Simulation summary

1. GaInSe2Te [R3m]: GGA-PBEsol (remark: doubtful: it includes the strain energy of another functional's geometry) E_form -0.39 eV atom⁻¹
2. Co4B3 [C2/c]: PET-OMat-S (machine-learned potential) E_form -0.28 eV atom⁻¹
3. L12 PdCu3 [Pm-3m]: MACE-MPA-0 (machine-learned potential) E_form -0.11 eV atom⁻¹
4. PtFe4 [R-3m]: MACE-MPA-0 (machine-learned potential) E_form -0.06 eV atom⁻¹
5. Al2YLuO6 [Pmma], Pmma order with 67% unlike pairs: r²SCAN E_form -3.59 eV atom⁻¹
6. Hf5Nb3C8 [P4/mmm], P4/mmm order with 50% unlike pairs: SevenNet-l3i5 (machine-learned potential) E_form -0.84 eV atom⁻¹
7. zinc oxide (ZnO) [F-43m]: GGA-PBEsol E_form -1.46 eV atom⁻¹; vs experimental value: ZnO (P63mc): formation enthalpy -348 kJ/mol, or -1.8 eV/atom (298 K)
8. Ni2Pd2SiGe3 [Pm]: SevenNet-l3i5 (machine-learned potential) E_form -0.41 eV atom⁻¹
9. Cd4SSeTe2 [Pm]: rev-vdW-DF2 E_form -0.38 eV atom⁻¹
10. NbTi2CN2 [Imm2]: WC (remark: doubtful: it includes the strain energy of another functional's geometry) E_form -1.42 eV atom⁻¹
11. θ-dinickel silicide [P63/mmc]: LDA (remark: doubtful: it includes the strain energy of another functional's geometry) E_form -0.59 eV atom⁻¹; vs experimental value: Ni2Si (Pnma): formation enthalpy -140.7 kJ/mol (298 K)
12. MoWO6 [P21]: r²SCAN E_form -2.21 eV atom⁻¹